Simulation summary

1. 2×1-reconstructed Si(100) with both atoms of each dimer terminated by one H apiece, reaction Si-H* + SiH3Cl → Si-Cl* + SiH4, 1.18 nm² cell: r2SCAN+rVV10 length of the new Si-Cl bond in the product 2.08 Å